A C atom (bonded to H and 2 O) of intact adsorbed HCOOH on bare Ru(0001) (coverage 0.99 per nm²) was studied in PBEsol ΔSCF on r2SCAN+rVV10 geometries (remark: at best metastable, as a reacted form is lower), where its core-level C 1s binding energy (from the Fermi level, calibrated to one measured line) equals 287.28 eV.